DFT results

monoclinic zirconium(IV) oxide, N–C defect pair (N_O–C_O), charge 0, spin 1/2, on the O site with 4 Zr at a mean 2.21 Å and the O site with 3 Zr at a mean 2.09 Å, about C1 symmetry, nucleus: Zr with 5 O at 2.05 to 2.20 Å, 1 N at 2.11 Å and 1 C at 2.17 Å, 2.11 Å from the atom with the most spin / HSE06 (remark: this charge is never the stable one; the isotropic part lacks core polarization) / axial ⁹¹Zr hyperfine coupling b (A∥ = a + 2b): 0.72 MHz
HfZrO4 in Pc, Mg on Hf's site next to a vacancy of O, polar orthorhombic phase, Hf and Zr in alternate (001) planes, charge -1, spin 1/2, on the O site with 2 Hf and 1 Zr at a mean 2.11 Å, about C1 symmetry, nucleus: Zr with 6 O at 2.02 to 2.23 Å, with the most spin / PBEsol on HSE06 geometries (remark: the isotropic part lacks core polarization) / axial ⁹¹Zr hyperfine coupling b (A∥ = a + 2b): -11.6 MHz